First-principles data

HSE06 run on cubic diamond (carbon), Ag_C, charge-state-specific ground-state geometry (remark: the spin is unsure; it may have changed its form) finished: change in formation energy at +1% strain under uniaxial stress along [110] in the most favourable orientation (charge -1, Fermi level at the valence band top) = -543 meV